Simulation summary

compound & space group & case & method & remark & result \\
\hline
the aqueous cleavage of the Si-C bond of Si(OH)3-CH2OH (a cluster model of a low-k film, as made or after a plasma) by HF & - & 3 further explicit waters, etchant at 1 mol/L, associative path & r2SCAN-D4/SMD//B3LYP-D4 & this method missed its lab check; the change with temperature is unreliable & log10 of the reaction rate per bond in 1/s from the Eyring equation at 80 °C with 1 M etchant -8.2 \\
initially bare Ge(100), with buckled dimers (p(2×2)), after adsorbing 9.4 H per nm² & - & 1.28 nm² cell & r2SCAN+rVV10 & a rebuilt layer, which a real surface needn't reach; from a provisional projection & mean H-Ge ICOHP for added hydrogen bonded to 1 Ge -6.02 eV; ICOBI-derived mean bond order of H–Ge bonds formed by added H having 1 Ge in the first coordination shell 0.94 \\
decomposition of adsorbed SiHN(C(CH$_3$)(NCH$_3$))(CH$_3$) to adsorbed Me-amd and SiH on Ni-terminated δ-phase Ni$_2$Si(100) (lattice parameters b < a < c) & - & Me-amd: N,N'-dimethylacetamidinate & harmonic transition-state theory on optB88-vdW//rev-vdW-DF2 & the same calculation in rev-vdW-DF2 missed its lab check on barriers & log10(k$_f$/s⁻¹) at 200 °C 6.0; log10(k$_f$/s⁻¹) at 300 °C 7.2; log10(k$_f$/s⁻¹) at 400 °C 8.0; log10 of the reverse reaction rate per site in s⁻¹ at unit coverages and 300 °C 8.6 \\
Sn on Ga's site with added F near the interface of amorphous SiO2 on amorphous InGaZnO4 (model 2) & - & 6.3 Å into the amorphous InGaZnO4 from interface 1 & DFT-HSE06 & one site in one model; shallow levels aren't counted; includes a wider rearrangement of the stack & q for E$_{VBM}$ ≤ E$_F$ ≤ E$_{CBM}$ in a-InGaZnO$_4$ 0.00 e \\
the Σ43 (761)[-111] symmetric tilt grain boundary in fcc Al & - & - & DFT-PBEsol & not checked against measurements; the work of separation may be too high & W$_{sep}$ 1.92 J/m^2 \\
reaction Cu(CH3C(O)CHC(CH2)O)(acac)* → Cu(acac)* + CH3C(O)CHC(CH2)O* on Al-terminated θ-CuAl2(001) & - & acac: acetylacetonate & harmonic transition-state theory on rev-vdW-DF2 & this method missed its lab check on barriers; the surface itself rearranges; a bond is so stretched that an adsorbate may be little more than its pieces & log10(k$_f$/s⁻¹) at 200 °C 8.0; log10(k$_f$/s⁻¹) at 300 °C 8.8; log10(k$_f$/s⁻¹) at 400 °C 9.4 \\
CCHCHCHCC adsorbed on the Rh (111) facet & - & - & rev-vdW-DF2 & - & shortest C–Rh bond length between adsorbate and surface 1.96 angstrom; longest C-C bond length in the adsorbate 1.41 angstrom; C-H bond length of the adsorbed species 1.09 angstrom \\
gas-phase dissociation Ti(iPr)Cl3⁺ → Ti(iPr)Cl2⁺ + Cl & - & - & ωB97M-V//ωB97X-D3(BJ) & not checked against measurements & ΔE$_{diss}$(0 K) 2.80 eV \\
amorphous InGaZnO_x (In/Ga/Zn molar ratio 1/2/1) & - & O atom (bonded to 3 In and 1 Ga; to 2 In and 1 Ga without the defect; 2.58 Å from the defect) at interstitial H (charge -1; as H on metal; nearest metals In at 1.8 Å, In at 2.6 Å, In at 3.2 Å, In at 3.4 Å and Ga at 3.4 Å) & HSE06 on r2SCAN geometries & such values missed their lab check; a learned potential made the glass; usually not the lowest form at this charge & ¹⁷O quadrupolar coupling constant C_Q 2.90 MHz \\
rutile titanium dioxide & P4$_2$/mnm, No. 136 & Ce atom occupying a Ti lattice site, Δμ$_i$ = 0 for all elements, relative to the elemental phases & r2SCAN with HSE06 band edges & not checked against measurements & formation energy with the Fermi level at midgap 0.57 eV; stable charge state q at midgap E$_F$ 0.00 e \\
cubic scandium oxide & Ia$\bar{3}$, No. 206 & Si interstitial & DFT-HSE06 & a lower state may be missing; the host's gap may be too narrow; this method missed its lab check & (+4/+2) transition level above the valence band 3.80 eV; (+4/+2) transition level below the conduction band 1.92 eV; (+2/0) transition level above the valence band 4.57 eV; (+2/0) transition level below the conduction band 1.15 eV; (0/−2) transition level above the valence band 5.00 eV; (0/−2) transition level below the conduction band 0.71 eV \\
amorphous Al$_2$O$_3$ surface with an OH density of 7.2 nm⁻² & - & inhibitor layer of (3-aminopropyl)triethoxysilane (bound by APTES + OH* → SiC9H22NO3* + H2O), 1.11 nm² supercell & r2SCAN+rVV10 & this method missed its lab check on layers' densities and losses; another form of the layer is likelier; one patch of a glass that a learned potential made; some protons have moved; the full layer is unfavourable at 200 °C and 100 Pa; the slab has a lower form & θ$_{sat}$, until sites run out or further molecules gain over 0.8 eV less than the first 2.7 molecules per nm² \\
InGaZnO4 (R3m) with Lu on 25% of the Zn sites (3.1×10²¹ cm⁻³) & - & crystal with Ga and Zn in separate layers, periodic array of neutral dopants, at the undoped r2SCAN lattice, no spin-orbit coupling & TASK on r2SCAN geometries & not checked against measurements & theoretical bandgap of the undoped material 2.669 eV \\
otherwise hydrogen-covered silicon (110) face & - & gain peak (mostly the Si-H stretch of SiH bonded to Si) in the infrared difference spectrum (after less before, reacting groups only, field normal to the surface, 20 cm-1 line width) of the step SiH2Cl* → SiH* + HCl(g) (at two bonded surface atoms (Si-SiH2Cl and Si-H)), cell area 1.3 nm² & r2SCAN+rVV10 & not checked against measurements; this method's intensities are noisy on Si and Ge, and weak ones by twofold or more; the product may have lower forms & IR intensity gained per cell (single-line equivalent at equal height) 9.3 km/mol \\
TiN(111), with a full layer of O in the places of the next N, and H on one O in three & - & inhibitor layer of butylphosphonic acid (bound by BuPO3H2 → BuPO3H2*), 1.62 nm² cell & r2SCAN+rVV10 & this method missed its lab check on layers' densities and losses & ΔE$_{rxn}$ per added molecule, 3.7 → 4.3 nm⁻² -2.09 eV; ΔE$_{rxn}$ per added molecule, 4.3 → 4.9 nm⁻² -1.39 eV; ΔE$_{rxn}$ per added molecule, 4.9 → 5.5 nm⁻² -0.19 eV \\
amorphous InGaZnO_x (In/Ga/Zn molar ratio 1/3/2) & - & O atom (bonded to 3 Ga at 1.83 to 2.11 Å), pristine, quenched model 3 & r2SCAN with semicore states & such values missed their lab check; a learned potential made the glass & ¹⁷O quadrupolar coupling constant C_Q 3.75 MHz \\
zinc-blende GeSi & F-43m & H on Ge's site & r2SCAN with HSE06 band edges & a charge may not be stable & (+1/0) donor level above the valence band 0.11 eV; (+1/0) donor level below the conduction band 0.98 eV; (−1/−2) double acceptor level above the valence band 0.91 eV; (−1/−2) double acceptor level below the conduction band 0.19 eV \\
monoclinic hafnium oxide & P2$_1$/c, No. 14 & complex formed by a Si atom occupying a Hf lattice site and the H interstitial, charge +1, atom: Hf with 7 O at 2.02 to 2.47 Å, 3.1 Å from the defect & r2SCAN ΔSCF & such values missed their lab check, which had only other elements; the frozen core may make Hf's shifts 10 to 20% too large & ΔBE(Hf 4f) vs. defect-free bulk 0.62 eV; Hf 4f BE shift due to initial-state effects, relative to the perfect lattice 0.63 eV; final-state contribution to the Hf 4f core-level shift relative to the perfect crystal -0.01 eV \\
reaction cyclo[C(CHC)CHCHCHCH]* → CHCHCHC(CH)CHC* on Ru(0001) precovered with 3.9 O per nm² & - & surface cell area 1.02 nm² & rev-vdW-DF2 & not checked against measurements; the layer rearranges into a higher form than its reference, and a lower one may exist & surface reaction energy ΔE, each adsorbate in its own cell 0.64 eV \\
aqueous cleavage of the Ge-Cl bond of Ge(OH)3-Cl by HF with H3O⁺ & - & associative route in 1 M pre-associated etchant with 3 extra explicit solvent waters & r2SCAN-D4/SMD//B3LYP-D4 & this method missed its lab check & reactant-complex free energy at 25 °C, referenced to the free reactants 23.6 kJ mol⁻¹; Gibbs free energy of the first transition state (Ge-F bond formation and H transfer) relative to the separated reactants at 25 °C 26.8 kJ mol⁻¹; G$_{rel}$ of the intermediate (adduct, 25 °C, separated reactants as reference) 14.4 kJ mol⁻¹; ΔG‡(TS2) with respect to the separated reactants for Ge–Cl bond scission at 25 °C 42.3 kJ mol⁻¹; ΔG of the product complex vs. separated reactants (25 °C) 36.2 kJ mol⁻¹ \\
Zr-doped wurtzite Zn$_{0.67}$Mg$_{0.33}$O with Zr on 2.08% of cation sites and charge-compensating vacancies on 2.08% of cation sites & - & σ = 0, single SQS configuration, Zn$_{30}$Mg$_{16}$ZrO$_{48}$ & r2SCAN+rVV10 & not checked against measurements & k_t² 24.4 % \\
beta-silicon nitride & - & complex formed by an O atom occupying a N lattice site and a N vacancy defect, charge +1, spin 1/2, on the N site with 3 Si at a mean 1.73 Å and the N site with 3 Si at a mean 1.74 Å, about Cs symmetry, nucleus: Si with 2 N at 1.76 Å, with the most spin & r2SCAN on HSE06 geometries & this charge is never the stable one & spin density integrated over the atom's Voronoi cell 0.229 electrons \\
gaseous SnBrI & - & name: bromoiodotin & ωB97X-D3(BJ) & - & harmonic frequency ω_1 (of 3 modes, lowest first) 75 1/cm; harmonic frequency ω_2 (of 3 modes, lowest first) 218 1/cm; harmonic frequency ω_3 (of 3 modes, lowest first) 258 1/cm \\
gaseous CH2SH & - & name: sulfanylmethyl radical & r2SCAN-D4//ωB97X-D3(BJ) & not checked against measurements & vertical ionization potential 7.80 eV; vertical detachment energy of the anion 1.12 eV \\
ferroelectric orthorhombic zirconia & - & C interstitial, optimal growth conditions for doping, C at 0 eV on a chemical-potential scale where the pure element is 0 & r2SCAN with HSE06 band edges & a lower state may be missing; not checked against measurements & defect formation energy at the valence band maximum (q = +4) -5.86 eV; defect formation energy at the valence band maximum (q = +3) -2.98 eV; defect formation energy at the valence band maximum (q = +2) -0.59 eV; defect formation energy at the valence band maximum (q = +1) 2.82 eV; defect formation energy at the valence band maximum (q = 0) 5.80 eV; defect formation energy at the valence band maximum (q = -1) 9.14 eV \\
beryllium- and germanium-codoped wurtzite AlN, with 4.17% and 4.17% of cation sites occupied, respectively & - & σ = 0, single SQS configuration, Al$_{44}$Be$_2$Ge$_2$N$_{48}$ & DFT (LDA) & - & open-circuit longitudinal sound velocity along the c axis 10.78 km s⁻¹ \\
gas-phase reaction WO2I → WO2 + I & - & - & CCSD(T)//PBE0-D3(BJ) & not checked against measurements & enthalpy change for the reaction at 298 K 316.5 kJ mol⁻¹ \\
a-InGaZnO$_4$ (low density, 5.24 g/cc) & - & O atom (of a hydroxyl; neighbours Zn at 2.12 Å (which has 4 O), In at 2.25 Å (5 O), In at 2.40 Å (6 O); H at 0.970 Å; 0.97 Å from the defect) at interstitial H (charge +1; as a hydroxyl; nearest metals In at 2.8 Å, Zn at 2.9 Å, In at 3.0 Å, Zn at 3.0 Å and In at 3.1 Å) & DFT-r2SCAN & such values missed their lab check; a learned potential made the glass; includes a lasting rearrangement of the glass & ¹⁷O quadrupolar coupling constant C_Q -6.12 MHz; electric field gradient asymmetry parameter 0.07 \\
the gas-phase ion-pair formation e⁻ + ZrFCl2 → ZrCl2⁺ + F⁻ + e⁻ & - & - & CCSD(T)//ωB97X-D3(BJ) & not checked against measurements & thermochemical threshold at 0 K 10.78 eV \\
gaseous SiF2(OMe) & - & name: difluoro(methoxo)silicon & ωB97X-D3(BJ) & - & Hirshfeld charge q(Si) 0.50 e; partial charge per F atom (Hirshfeld) -0.19 e; Hirshfeld charge of the OMe group -0.11 e; Hirshfeld spin population on the Si atom 0.75; integrated spin density on each F atom (Hirshfeld partitioning) 0.07; Hirshfeld spin density on the methoxy group 0.11 \\
P21/c-phase ZrO$_2$ with an uncompensated oxygen-vacancy concentration of 3.12% of oxygen sites & - & Zr$_{32}$O$_{62}$ supercell, cell shape and volume relaxed to zero stress & r2SCAN+rVV10 & - & mean Bader net atomic charge on zirconium 2.61 e; mean Bader net atomic charge on oxygen -1.34 e \\
the reaction TiBr4* + Si* → TiBr3* + SiBr* on Si-terminated TiSi(210) (axes b < c < a) & - & - & harmonic transition-state theory on rev-vdW-DF2 & this method missed its lab check on barriers & log₁₀(k$_1$/s⁻¹), forward step, per site with θ = 1 for each adsorbed reactant, T = 200 °C 6.0; log₁₀(k$_1$/s⁻¹), forward step, per site with θ = 1 for each adsorbed reactant, T = 300 °C 7.1; log₁₀(k$_1$/s⁻¹), forward step, per site with θ = 1 for each adsorbed reactant, T = 400 °C 7.8; log10 of the reverse reaction rate per site in s⁻¹ at unit coverages and 300 °C 6.8 \\